DFT results

r2SCAN+rVV10 run on a single Ta adatom on bare α-Al2O3(0001) finished: distance to the nearest O atom (at the easiest hop's saddle) = 2.07 Å, height above the clean surface's outermost atom (at the easiest hop's saddle) = 1.66 Å, Bader charge (at the easiest hop's saddle) = 0.40 e, magnitude of its Hirshfeld spin moment (at the easiest hop's saddle) = 2.74 μB